- gallium nitride, substitutional S on the N site adjacent to a Ga-site vacancy (SN–VGa), charge +1, spin 3/2, about C3v symmetry, nucleus: Ga with 4 N at 1.94 to 1.98 Å, 4.95 Å from the atom with the most spin: r2SCAN on HSE06 geometries (remark: the ground state is unsure) ⁶⁹Ga quadrupole coupling constant 8.77 MHz, local spin population from Voronoi analysis 0.000 electrons